Simulation summary

α-cristobalite SiO₂(101) with a single-silanol density of 4.9 nm⁻², reaction O-H* + AlH3(NEtMe2) → O-AlH2(NEtMe2)* + H2 (first ligand exchange), lateral cell size 1.63 nm² | rev-vdW-DF2//r²SCAN+rVV10 (remark: r2SCAN+rVV10 missed its lab check on barriers) | E_act (adsorbed reactants → TS): 0.49 eV | E(TS) − E(separated reactants): -0.36 eV | reverse barrier from the adsorbed products: 1.83 eV
(10-10) face of GaN with all outermost Ga singly NH₂-terminated and all outermost N singly H-terminated, reaction N-H* + WF6 → N-WF5* + HF (first ligand exchange), lateral cell size 0.99 nm² | HSE06-D3(BJ)//r²SCAN+rVV10 (remark: r2SCAN+rVV10 missed its lab check on barriers; other bonds change too) | E_act (adsorbed reactants → TS): 0.92 eV | E(TS) − E(separated reactants): -0.69 eV | reverse barrier from the adsorbed products: 1.28 eV
hydroxylated monoclinic HfO2(001), with 7.6 bridging OH per nm², reaction O-H* + O-SiH2(NEt2)* → (O)2SiH2* + HNEt2 (later ligand exchange; following O-H* + SiH2(NEt2)2 → O-SiH2(NEt2)* + HNEt2; the grafted Si is bonded to one O of the surface), 1.06 nm² cell | r²SCAN+rVV10 (remark: this method missed its lab check on barriers) | Ea: 0.86 eV | reverse barrier from the adsorbed products: 1.47 eV
(000-1)-oriented 4H-SiC in which every outermost carbon atom carries one hydrogen atom, etch step (*Si)3CH + H(g) → (*Si)2CH2 + *Si• (H• breaking the C-Si back bond, from the C side), 0.98 nm² slab model | RPBE//r²SCAN+rVV10 (remark: r2SCAN+rVV10 missed its lab check on barriers; a lower path may exist; on the hexagonally stacked one of this polytype's two terraces; semilocal DFT tends to lower or remove radicals' barriers) | E_act (adsorbed reactants → TS): 0.99 eV | ΔE‡ measured from the separated reactants: 1.07 eV | reverse barrier: 0.66 eV | overall reaction barrier, taken as the greatest climb from any state to one after it: 1.07 eV
Ge(100)-(2×1), with one H on each dimer atom, etch step (*Ge)2Ge(OH)2 + H2O(g) → (*Ge)Ge(OH)3 + *GeH (H2O breaking the Ge-Ge back bond; once the site has reacted with 1 H2O), 1.28 nm² cell | HSE06-D3(BJ)//r²SCAN+rVV10 (remark: r2SCAN+rVV10 missed its lab check on barriers) | E_act (adsorbed reactants → TS): 1.72 eV | ΔE‡ measured from the separated reactants: 1.24 eV | reverse barrier: 0.93 eV
LaF3(0001), ligand transfer F* + BF2Cl → Cl* + BF3, which hands Cl to a top La atom (originally bonded to 9 F), 1.33 nm² cell | ωB97M-V//r²SCAN+rVV10 (remark: r2SCAN+rVV10 missed its lab check on barriers; a higher saddle may lie on the way; a lower path may exist) | E(TS) − E(adsorbed state): 0.29 eV | energy of the TS referenced to the separated reactants: -1.08 eV | reverse barrier from the adsorbed products: 0.23 eV
Si₀.₅Ge₀.₅(100) with Si–OH and Ge–H on each Si–Ge dimer, placed on alternate sides of the dimer row, reaction O-H* + WF6 → O-WF5* + HF (first ligand exchange), lateral cell area of 1.22 nm² | RPBE//r²SCAN+rVV10 (remark: r2SCAN+rVV10 missed its lab check on barriers; one random arrangement of the alloy) | barrier height referenced to the adsorbed state: 0.44 eV | apparent barrier referenced to separated reactants: 1.13 eV | reverse barrier from the adsorbed products: 1.32 eV | ΔE‡_overall, largest rise from any state to a subsequent one, desorption step included: 1.13 eV
fluorinated wurtzite ZnO(10-10), with 11.9 F per nm², ligand transfer F* + HfCl4 → Cl* + HfFCl3, which hands Cl to a top Zn atom (originally bonded to 4 F and 1 O), 1.34 nm² cell | ωB97M-V//r²SCAN+rVV10 (remark: r2SCAN+rVV10 missed its lab check on barriers; a higher saddle may lie on the way; the saddle may be that of another motion; the surface is metastable, as it has a lower form) | E(TS) − E(adsorbed state): 0.50 eV | energy of the TS referenced to the separated reactants: -1.61 eV | reverse barrier from the adsorbed products: 0.72 eV
amorphous HfF₄, ligand transfer F* + HCOOH → HCOO* + HF, which hands HCOO to a top Hf atom (originally bonded to 6 F), A = 1.39 nm² per surface cell | r²SCAN+rVV10 (remark: this method missed its lab check on barriers; a lower path may exist; one site of one small amorphous model) | E(TS) − E(adsorbed state): 1.87 eV | energy of the TS referenced to the separated reactants: 0.22 eV | Ea,rev (from an intermediate): 0.82 eV
Pd(111) clean surface, reaction N2H4 → NH2* + NH2* (dissociative adsorption), lateral cell area of 1.05 nm² | RPBE//r²SCAN+rVV10 (remark: r2SCAN+rVV10 missed its lab check on barriers; its electronic state is in doubt) | barrier height referenced to the adsorbed state: 1.02 eV | apparent barrier referenced to separated reactants: 0.52 eV | reverse barrier: 1.42 eV
H-covered AlN(0001) surface, reaction H* + H* → H2(g) (recombinative desorption) at two neighbouring top atoms (Al-H and Al-H), H atop 3 of 4 outermost atoms, 1.00 nm² lateral cell | RPBE//r²SCAN+rVV10 (remark: r2SCAN+rVV10 missed its lab check on barriers; a higher saddle may lie on the way) | Ea: 2.14 eV | reverse activation energy from an intermediate: 0.29 eV | effective activation barrier E_eff (maximum height of any state above any preceding state, desorption included): 2.21 eV
a-Y₂Si₂O₇, reaction Si-O + NH3 → Si-NH2 + H-O of one molecule with one Si-O bond, reaction at Si in 4-fold O coordination, cleaving a representative 1.64 Å bond to O that is linked to 2 Si and 1 Y at 101° and 121° to the cleaved bond | r²SCAN+rVV10 (remark: barely checked against measurements; a learned potential made the glass; other bonds change too; probably about 0.2 eV too low, to judge by coupled cluster on molecules; the search is unsure in glasses with a metal; the highest of 2 saddles) | reaction barrier measured from the molecule's most stable state beside the bond: 0.21 eV
β-Si₃N₄(0001) slab capped with 6.0 NH₂/nm² and 6.0 NH/nm², etch step (*N)SiF3 + CHF3(g) → *N(CHF2) + SiF4(g) (CHF3 breaking the last Si-N back bond; once the site has reacted with 2 HF), 1.50 nm² slab model | RPBE//r²SCAN+rVV10 (remark: r2SCAN+rVV10 missed its lab check on barriers) | E_act (adsorbed reactants → TS): 3.60 eV | ΔE‡ measured from the separated reactants: 3.77 eV | reverse barrier from the adsorbed products: 3.99 eV | ΔE_overall (maximum of later-state minus earlier-state energy, incl. desorption): 3.77 eV
a-Si₄O₅N₂, reaction Si-N + H2 → Si-H + H-N of one molecule with one Si-N bond, bond with the minimum transition-state energy among those sampled | rev-vdW-DF2 on r²SCAN+rVV10 geometries (remark: barely checked against measurements; a learned potential made the glass; probably about 0.2 eV too low, to judge by coupled cluster on molecules) | reaction barrier measured from the molecule's most stable state beside the bond: 0.98 eV
ZnF2(110), ligand transfer F* + GeCl4 → Cl* + GeFCl3, which hands Cl to a top Zn atom (originally bonded to 5 F), 1.65 nm² cell | r²SCAN+rVV10 (remark: this method missed its lab check on barriers) | E(TS) − E(adsorbed state): 0.55 eV | energy of the TS referenced to the separated reactants: -0.33 eV | reverse barrier from the adsorbed products: 0.30 eV
(010)-oriented β-Ga₂O₃ with a hydroxylated surface, 5.8 terminal and 5.8 bridge-bonded OH per nm², reaction O-SnMe(NMe2)2* + H2O → O-SnMe(NMe2)(OH)* + HNMe2 (co-reactant's ligand exchange; following O-H* + SnMe(NMe2)3 → O-SnMe(NMe2)2* + HNMe2; the grafted Sn is bonded to one O and one OH of the surface), lateral cell area of 1.37 nm² | HSE06-D3(BJ)//r²SCAN+rVV10 (remark: r2SCAN+rVV10 missed its lab check on barriers; a higher saddle may lie on the way; the barrier may be largely the molecule's release from another site) | barrier height referenced to the adsorbed state: 0.82 eV | apparent barrier referenced to separated reactants: 0.08 eV | reverse barrier from the adsorbed products: 0.61 eV